Crystal	Space group	System	Method	Remark	Formation energy from the elements [eV/atom]
As₃Ga₂In₄Sb₃	P4̄m2	superlattice with 1/1 periodicity	SCAN	doubtful: it includes the strain energy of another functional's geometry	-0.2
Ag₂AlGaSe₄	I4̄	-	GGA-PBEsol	-	-0.5
N₂TaZr	C2/m	-	TPSS	doubtful: it includes the strain energy of another functional's geometry	-1.5
GeNiPdSi	Pm	-	GGA-PBE	doubtful: it includes the strain energy of another functional's geometry	-0.4
Janus SnSSe	P3m1	-	LDA	-	-0.5
Au₃BrPRb	P3m1	-	AM05	-	-0.2
Co₂NiSi₂Ti	P2₁/c	superlattice with 2/2 periodicity	PET-OMat-S (machine-learned potential)	-	-0.6
NbReW	Cmme	superlattice with 2/2 periodicity	r²SCAN	-	-0.1
AlBiO₃	R3m	-	MACE-MPA-0+D3(BJ) (machine-learned potential)	-	-2.3
GeHf	P6₃/mmc	-	r²SCAN	-	-0.6
AlFe₄Zr	F4̄3m	superlattice with 1/1 periodicity	GGA-PBE	doubtful: it includes the strain energy of another functional's geometry	-0.3
Co₂FeMn	Immm	-	r²SCAN	doubtful: it includes the strain energy of another functional's geometry	-0.1
In2GaAlSb2As2	Pm	1 + 1 superlattice	PBE+D3(BJ)	doubtful: it includes the strain energy of another functional's geometry	-0.1
MoTaTi	Imma	-	GGA-PBE	doubtful: it includes the strain energy of another functional's geometry	0.0
MnFe2Co	P-6m2	-	RPBE	doubtful	0.1
Ge₂NiPd	Pmc2₁	-	WC	doubtful: it includes the strain energy of another functional's geometry	-0.4